With r2SCAN+rVV10, we obtain for Fm-3m TaN(100) on Pm-3m NbO(100), fit 2 an ideal work of separation of 3.45 J m⁻², a d<sub>min</sub> (film–substrate) of 2.01 angstrom and a junction contact potential of 0.100 eV. With r2SCAN+rVV10, we obtain for Cu<sub>2</sub>SnS<sub>3</sub>(010)/Na<sub>3</sub>OCl(110) an ideal work of separation of 0.976 J m⁻², a d<sub>min</sub> (film–substrate) of 1.96 angstrom and a dipole-induced potential shift at the interface of 2.36 eV. Calculations on P-3m1 La2O3(0001) on C2/m Sc2Si2O7(010) with r2SCAN+rVV10 with HSE06 band edges yield a valence band discontinuity ΔE<sub>v</sub> (positive if higher in La<sub>2</sub>O<sub>3</sub>) of 0.637 eV and a conduction band discontinuity ΔE<sub>c</sub> (positive if higher in La<sub>2</sub>O<sub>3</sub>) of -0.476 eV. With r2SCAN, we obtain for ZrGeO<sub>4</sub> [I4<sub>1</sub>/a] a density of 6.02 g/cm³, an E<sub>hull</sub> (compound itself excluded from the hull) of -15 meV per atom and a cohesive energy (E<sub>coh</sub>) of 6.29 eV per atom. Calculations on Ta<sub>2</sub>Ni(101)/Ta<sub>2</sub>Si(101) with r2SCAN+rVV10 yield an ideal work of separation of 6.52 J m⁻², a d<sub>min</sub> (film–substrate) of 2.38 angstrom and a junction contact potential of 0.352 eV. Calculations on AlGaN<sub>2</sub>(100) [wurtzite (11-20)] on a NaMgF<sub>3</sub>(010) substrate with r2SCAN+rVV10 with HSE06 band edges yield a valence band discontinuity ΔE<sub>v</sub> (positive if higher in AlGaN<sub>2</sub>) of 4.32 eV and a conduction band discontinuity ΔE<sub>c</sub> (positive if higher in AlGaN<sub>2</sub>) of -0.901 eV. Calculations on YGe(111)/Te<sub>2</sub>SO<sub>7</sub>(010) with r2SCAN+rVV10 (remark: this method failed a lab check: work of separation) yield an ideal work of separation of 0.857 J m⁻². Calculations on Lu<sub>2</sub>Sn<sub>2</sub>O<sub>7</sub>(110) on a PbSe(110) substrate with r2SCAN+rVV10 with HSE06 band edges yield a valence band discontinuity ΔE<sub>v</sub> (positive if higher in Lu<sub>2</sub>Sn<sub>2</sub>O<sub>7</sub>) of -2.69 eV and a conduction band discontinuity ΔE<sub>c</sub> (positive if higher in Lu<sub>2</sub>Sn<sub>2</sub>O<sub>7</sub>) of 1.45 eV.